{"compound": "elemental rhodium", "space_group": "Fm-3m", "system": "sheared along [-1-12] on (111), cell otherwise free to relax", "method": "DFT (r2SCAN)", "Rh–Rh distance for the most elongated Rh–Rh neighbor pair under 0% shear strain [Å]": 2.687, "Rh–Rh distance for the most elongated Rh–Rh neighbor pair under 1.4% shear strain [Å]": 2.696, "Rh–Rh distance for the most elongated Rh–Rh neighbor pair under 3.5% shear strain [Å]": 2.711, "Rh–Rh distance for the most elongated Rh–Rh neighbor pair under 7% shear strain [Å]": 2.739, "Rh–Rh distance for the most elongated Rh–Rh neighbor pair under 10.5% shear strain [Å]": 2.774, "Rh–Rh distance for the most elongated Rh–Rh neighbor pair under 14% shear strain [Å]": 2.814}
{"compound": "gallium mononitride", "system": "substitutional gold on the gallium site (Au_Ga), minimum-energy configuration at every charge state", "method": "DD-r2SCAN", "remark": "not checked against measurements", "V_rel (q = 0) [Å³]": 7.7, "slope of the defect formation energy versus biaxial strain in the (001) plane (tensile positive) for charge state 0 [meV/%]": -187, "strain derivative of the defect formation energy for uniaxial stress along [100] (tensile strain positive), charge state 0, minimum over defect orientations [meV/%]": -117, "dE_f/dε for uniaxial stress ∥ [100] (ε > 0 in tension, q = 0, max. over orientations) [meV/%]": -36}
{"compound": "previously adsorbate-free (110) face of rutile-structure SnO2 loaded with 3.1 HCl per square nanometer", "system": "cell area 1.29 nm²", "method": "r2SCAN+rVV10", "remark": "from a provisional projection; sensitive to the slab's thickness", "bond-averaged H-O ICOHP for added H atoms with O coordination number 1 [eV]": -9.04, "average covalent bond order ICOBI between H and O for newly added H bonded to 1 O": 0.75}
{"compound": "CH3C(CH2)NH2/δ-Ni2Si(100) (Ni-terminated, axes b < a < c)", "method": "optB88-vdW//rev-vdW-DF2", "remark": "the same calculation in rev-vdW-DF2 missed its lab check on binding energies", "Gibbs free energy change on adsorption (harmonic) at 200 °C and 10 Pa [eV]": -0.44, "Gibbs free energy change on adsorption (harmonic) at 300 °C and 10 Pa [eV]": -0.16, "Gibbs free energy change on adsorption (harmonic) at 400 °C and 10 Pa [eV]": 0.13}
{"compound": "RuF4* → RuF3* + F* on Ru(0001)", "method": "rev-vdW-DF2", "remark": "this method puts whole depositions too far uphill", "ΔE_rxn (species adsorbed separately) [eV]": -0.51}
{"compound": "amorphous Ta2O5 with 4.7×10¹⁴ OH/cm²", "system": "bis(ethylcyclopentadienyl)ruthenium adsorbed on a full inhibitor layer of aniline (bound by aniline + OH* → C6H6N* + H2O; 3.9 per nm²), less one molecule per cell,, supercell area of 1.27 nm²", "method": "transition-state theory on ωB97M-V//r2SCAN+rVV10", "remark": "not checked against measurements; crowded by its periodic images; one patch of a glass that a learned potential made; the slab has a lower form; with estimated vibrations", "Arrhenius activation energy for molecular desorption (250 °C) [eV]": 0.72, "common logarithm of k_des in s⁻¹ for the molecularly adsorbed species leaving intact at 150 °C": 9.6, "common logarithm of k_des in s⁻¹ for the molecularly adsorbed species leaving intact at 250 °C": 11.3, "common logarithm of k_des in s⁻¹ for the molecularly adsorbed species leaving intact at 350 °C": 12.4}
{"compound": "indium monophosphide", "system": "indium-site vacancy (V_In), spin state with total moment 1 μB for defect charge 0 and 2 μB for defect charge -1, metastable form of the defect at charge 0", "method": "hybrid DFT (HSE06)", "remark": "the same atoms are lower as another defect; may be a broken-symmetry spin state; the spin is unsure; from an extrapolated curve; such values missed their lab check", "relaxation energy in charge state 0, from the equilibrium geometry of charge state -1 [eV]": 0.30, "S_HR in charge state 0, from the geometry of charge state -1": 25}
{"compound": "gaseous BCl3", "method": "PBE0-D3(BJ)", "B–Cl distance [Å]": 1.74}
{"compound": "Cu substituting for Ni at the Σ9 (221)[1-10] symmetric tilt grain boundary in CsCl-type NiAl", "system": "substituting on the most compressed Ni site, one solute atom per 0.74 nm²", "method": "DFT (r2SCAN)", "remark": "not checked against measurements", "E_seg relative to a substitutional site in bulk NiAl (negative if bound) [eV]": -0.36}
{"compound": "reaction Ir(C2H4)2(acac)(g) + 7 HCOOH(g) → Ir(s) + 16 CO(g) + 29/2 H2(g)", "system": "acac: acetylacetonate", "method": "rev-vdW-DF2", "remark": "this method missed its lab check, putting depositions too far uphill", "electronic energy of reaction [eV]": 19.74, "Gibbs free energy of reaction at 200 °C and 1 bar partial pressure of each gas [eV]": 1.24, "Gibbs free energy of reaction at 300 °C and 1 bar partial pressure of each gas [eV]": -1.84, "Gibbs free energy of reaction at 400 °C and 1 bar partial pressure of each gas [eV]": -4.94}
{"compound": "HfO2:(Y,F) in the polar Pca2₁ phase, 6.25% cation-site Y and 3.12% anion-site F", "system": "σ = 0, Hf30Y2O62F2 SQS (one configuration), homogeneous P reversal through P4_2/nmc", "method": "DFT-PBEsol", "remark": "not checked against measurements; the tetragonal structure is distorted", "ΔE_sw (switching barrier) [meV per formula unit]": 74.5, "energy of the switched state referenced to the as-built state, dopants staying on the same sites [meV per formula unit]": 10.5, "c-axis spontaneous polarization, half the polarization change on switching [μC/cm2]": 50.5}
{"compound": "gas-phase reaction Ir(thd)3 → Ir(thd)2 + thd", "system": "thd: 2,2,6,6-tetramethyl-3,5-heptanedionato", "method": "ωB97M(2)//PBE0-D3(BJ)", "remark": "not checked against measurements", "bond dissociation enthalpy (BDE) at 298 K [kJ/mol]": 357.1}
{"compound": "adsorbed Ta(CH3)2 + adsorbed H → adsorbed Ta(CH3) + adsorbed CH4 on Si-terminated TaSi2(10-12)", "method": "harmonic transition-state theory on rev-vdW-DF2", "remark": "this method missed its lab check on barriers", "log10 of the forward rate constant in s⁻¹ at 200 °C, per site at unit coverages": 4.6, "log10 of the forward rate constant in s⁻¹ at 300 °C, per site at unit coverages": 6.2, "log10 of the forward rate constant in s⁻¹ at 400 °C, per site at unit coverages": 7.2, "log10(k_rev/s⁻¹) at 300 °C, per site at unit coverages": 1.0}
{"compound": "hydroxylated m-ZrO2(-111) slab with 4.5 bridge-bonded OH per nm² of surface", "system": "surface O atom (bonded to H and 2 Zr; 0.3 Å below the surface's top heavy atom; one of 3 alike)", "method": "HSE06 ΔSCF on r2SCAN+rVV10 geometries", "remark": "its lab check passed, but had no case like this", "O 1s BE (vs. E_vac, one-point calibration to experiment) [eV]": 536.23, "O 1s binding energy shift relative to the substrate peak [eV]": 1.59}
{"compound": "two-atom system of uncharged N and Se in free space", "system": "lowest-energy electronic state found", "method": "scalar-relativistic r2SCAN", "energy gap between the two lowest electronic configurations found at 0.15 Å [eV]": 0.95, "energy gap between the two lowest electronic configurations found at 0.2 Å [eV]": 0.51, "energy gap between the two lowest electronic configurations found at 0.25 Å [eV]": 0.29, "energy gap between the two lowest electronic configurations found at 0.3 Å [eV]": 0.58, "energy gap between the two lowest electronic configurations found at 0.35 Å [eV]": 0.42, "energy gap between the two lowest electronic configurations found at 0.4 Å [eV]": 0.20}
{"compound": "gas-phase reaction MoOF4 + Si(OH)3(Si(OH)3) → MoO(Si(OH)3)F3 + SiF(OH)3", "system": "second reactant: a molecular model of an oxygen vacancy, which is an Si-Si bond; surface modeled: silica", "method": "r2SCAN-D4//ωB97X-D3(BJ)", "remark": "not checked against measurements", "298 K reaction enthalpy [kJ/mol]": -67.2}